Simulation summary

We ran r²SCAN on the rhombohedral IrPt$_{2}$Sn$_{4}$(10$\bar{1}$1) surface (R$\bar{3}$m) (10.9 Å film) and found that its surface formation energy is 0.93 J/m².

We ran HSE06 on the high-pressure orthorhombic iron tetraphosphide(110) surface (8.9 Å film) and found that its electron affinity is 4.17 eV.

We ran GAM on neutral $\mathrm{V_{Ru}}$ in orthorhombic RuNiGe$_{4}$ (Fmmm) (24-atom cell) and found that its mean density of states in a window of roughly ±0.4 eV centred on E$_{F}$ is 0.424 states/eV per atom.

We ran r²SCAN+D3(BJ) on a 2D sheet of monoclinic V$_{2}$MoSe$_{6}$ (C2/m) (1 layer) and found that its heat of formation is -0.63 eV atom⁻¹.

We ran r²SCAN on the monoclinic LaPdCuSn$_{2}$(010) surface (P2$_{1}$/m) (11.1 Å film) and found that its mean nearest-neighbour (NN) spacing is 2.745 Å, its distance between the top and bottom atomic planes of the slab is 9.529 Å and its minimum nearest-neighbour distance is 2.545 Å.

When the trigonal Hf$_{2}$TiSiC$_{4}$(11$\bar{2}$0) surface (P3m1) (8.5 Å film) is calculated with r²SCAN, the ionization potential (IP) is 3.66 eV.

When $\mathrm{N_{O}}$ (site 2 of 3) in orthorhombic Ni$_{3}$V$_{2}$O$_{8}$ (nickel orthovanadate) (Cmce) (1 in 16) is calculated with PBEsol+DMFT, the largest local d moment surviving at long times in the paramagnet is 1.826 Bohr magnetons and the maximum instantaneous local moment of a d shell is 1.878 Bohr magnetons.

When the (0001) surface of Sc3S2 (R-3c) (8.8 Å film) is calculated with GGA-PBEsol, the work function is 4.11 eV.

We ran GGA-PBEsol on a (110)-oriented film of TiRu (about 9 Å thick, with Al for the outermost Ti) and found that its mean density of states in a window of roughly ±0.2 eV centred on E$_{F}$ is 0.613 states/eV per atom.

We ran HSE06 on monoclinic Sr$_{6}$As$_{2}$PAt$_{3}$ (C2/m) and found that its effective mass of electrons is 0.19 m_0.

We ran rVV10 on a 2D sheet of orthorhombic SnS (tin(II) sulfide) (Cmc2$_{1}$) (1 layer) and found that its cleavage energy E$_{cl}$ is 0.52 J/m².

We ran LDA on the (010) surface of Pb3Sn2S2Te3 (Cm) (6.5 Å film) and found that its calculated E$_{g}$^dir is 0.558 eV.

When ZrVTe4 (P2/m) is calculated with PBEsol+DMFT, the largest local d moment surviving at long times in the paramagnet is 1.540 Bohr magnetons, the maximum instantaneous local moment of a d shell is 2.307 Bohr magnetons and the quasiparticle mass enhancement factor m*/m$_{b}$ is 2.485.

We ran MS-PBEl on tetragonal Zr$_{2}$Fe$_{2}$In (P4/mbm) and found that its mean density of states in a window of roughly ±0.4 eV centred on E$_{F}$ is 0.730 states/eV per atom, its spin polarization ratio near the Fermi energy is -5.45 % and its largest atomic spin magnetic moment is 2.102 Bohr magnetons.

We ran r²SCAN on the monoclinic Ta$_{3}$W$_{2}$Mo(100) surface (P2/m) (5.6 Å film) and found that its mean nearest-neighbour (NN) spacing is 2.590 Å, its distance between the top and bottom atomic planes of the slab is 4.274 Å and its minimum nearest-neighbour distance is 2.476 Å.

We ran r²SCAN on neutral $\mathrm{V_{Cu}}$ (next to 4 Cu, 4 Mg and 4 Pd) in orthorhombic Mg$_{2}$Pd$_{3}$Cu$_{3}$ (Pmmm) (32-atom cell) and found that its average nearest-neighbor outward relaxation at the defect site is -0.013 Å and its greatest distance moved by any host atom is 0.141 Å.